Simulation summary

According to ωB97M-V without VV10//ωB97X-D3(BJ), gaseous ZrMeF (name: fluoro(methyl)zirconium) (remark: not checked against measurements; a ground state's spin is unsure) has a mean static electronic polarizability of 14.0 Å³.
At the PBEsol ΔSCF on r2SCAN+rVV10 geometries level, a C atom (bonded to H, O and C, and to Ru of the surface) of intact adsorbed butanal on Ru(0001)-(2×2) with 0.25 ML of O in hcp sites (at a coverage of 0.99/nm²) (remark: not checked against measurements) shows a core-level C 1s binding-energy shift (relative to C bonded to H, O and C in gaseous butanal, after adding the adsorbate-free surface's work function) of -3.60 eV.
At the transition-state theory on r2SCAN+rVV10 level, HfCl4 adsorbed on a-InGaZnO₄ with a surface OH coverage of 6.9 per nm² (supercell area 1.16 nm², p_gas = 10 Pa) (remark: not checked against measurements; includes a rearrangement of the surface; one patch of a glass that a learned potential made; the adsorbed molecule has a nearly broken bond; the slab has a lower form) shows a log10 of the equilibrium fractional coverage by the intact molecule, ignoring reactions (250 °C) of 0.0.
At the PBEsol at r2SCAN's lattice level, the Mg-C pair (MgSi–CSi) in β-Si₃N₄ (charge -1, C1 symmetry, local vibrational mode: the 3rd highest of 3 found about its light atoms, mostly of atoms other than the defect's C, in a phonon gap) (remark: its lab check passed, but had no case like this; further local modes may be missing; may lie within the host's longitudinal optical band) shows a harmonic wavenumber of 774 cm-1.
According to GGA-PBEsol, Mo solute at the Σ5(210)[001] STGB in fcc Ir (0.83 nm² per solute atom) (remark: only its sign in r2SCAN was checked against measurements; the fracture surfaces are metastable) has a Rice-Wang change in the work of separation per solute atom (negative if embrittling) (solute at its most stable site on either fracture surface) of -0.09 eV.
At the CCSD(T)//PBE0-D3(BJ) level, the gas-phase reaction Al(N(CH3)2)(C2H5)2 → Al(C2H5)2 + N(CH3)2 (remark: not checked against measurements) shows a reaction enthalpy at 298 K of 399.8 kJ/mol.
According to optB88-vdW//r2SCAN+rVV10, tetrakis(dimethylamido)hafnium adsorbed on a full inhibitor layer of (diethylamino)trimethylsilane (bound by SiMe3(NEt2) + H* → SiC3H9* + C4H11N; 2.5 per nm²) on a-HfO₂ with a surface OH coverage of 6.7 per nm² (slab cell with a surface area of 1.19 nm²) (remark: not checked against measurements; one patch of a glass that a learned potential made) has a molecular adsorption energy (negative if bound) of -1.15 eV.
At the r2SCAN+rVV10 level, a substrate-free film of 5 cation layers cut parallel to (001) from crystalline SnO₂ of the α-PbO₂ structure type (Pbcn) (orientation given in the axes of a 4.7 × 5.7 × 5.2 Å cell, both faces clean) (remark: the same calculation in HSE06 missed its lab check; the k-mesh can miss a band edge) shows an ionisation energy (from the bulk band edge, mean of both faces) of 8.24 eV.
According to r2SCAN+rVV10, the band of the umbrella of CH3 bonded to O (2 modes per cell) at the reacting site after the step O-H* + SiPh(OMe)3 → O-SiPh(OMe)2* + MeOH on OH-terminated amorphous SiO₂ (4.1 OH nm⁻²) (A_cell = 1.5 nm²) (remark: such values missed their lab check in r2SCAN+rVV10; one small patch, and a learned potential made the glass; the product may have lower forms) has a harmonic wavenumber (intensity-weighted mean) of 1474 cm-1 and a harmonic wavenumber with D in place of H of 1108 cm-1.
According to ωB97M-V//ωB97X-D3(BJ), the gas-phase dissociative ionization e⁻ + CH2CN → CHCN + H⁺ + 2 e⁻ (parent molecule: cyanomethyl radical) (remark: not checked against measurements) has a thermochemical threshold energy at 0 K of 17.85 eV.
At the rev-vdW-DF2 level, the H-elimination step cyclo[CH₂CH₂CH₂CHCH]* → cyclo[CH₂CH₂CHCHCH]* + H* on an Mo(110) slab shows a C-H distance in the transition state (breaking bond) of 1.54 Å, a magnitude of the transition state's imaginary frequency (rigid slab) of 954 cm-1, a net Bader charge on the adsorbate in the transition state of -0.91 e and a zero-point correction to the forward barrier of -0.17 eV.
At the r2SCAN+rVV10//rev-vdW-DF2 level, the reaction SiClF* → SiF* + Cl* on Si-terminated MnP-type RhSi(011) (axes b < a < c) (remark: not checked against measurements) shows a reaction energy (each species adsorbed separately) of 0.08 eV.